Task: estimate the HSE06+D3(BJ) result for Hg3SbAs2P3 (Cm, #8) (remark: doubtful: it includes the strain energy of another functional's geometry).
Answer: energy of mixing from HgAsP and HgSbP in the R3m structure 2.172 meV/atom

Task: estimate the vdW-DF3-opt2 result for Hg3Sb2AsP3 (Cm, #8) (remark: doubtful: it includes the strain energy of another functional's geometry).
Answer: energy of mixing from HgAsP and HgSbP in the R3m structure 3.673 meV/atom